Computed values

DD-r2SCANH run on ZrGe2Si3N8 (Cc, #9), neutral native germanium interstitial, supercell of 28 atoms finished: calculated maximum bandgap in the neighbourhood of the Fermi energy = 2.364 eV, calculated gap between the highest occupied and lowest unoccupied levels = 1.942 eV
optB86b-vdW run on Mg2Si (Pnma), (001) surface, 4.0 Å film (remark: doubtful: it includes the strain energy of another functional's geometry) finished: surface energy γ = 0.8 J m⁻²
HSE06 hybrid DFT run on SrIr2Si2 (I4/mmm), (100) surface, 12.3 Å film finished: E_vac − EF = 4.1 eV
HSE06 hybrid DFT run on Ca2Pd4Ga3Sb (P-4m2, #115), neutral antisite calcium on the palladium sublattice (site 1 of 3), 30-atom supercell, elemental reference states (remark: doubtful: it includes the strain energy of another functional's geometry) finished: defect formation enthalpy ΔHf = 2.5 eV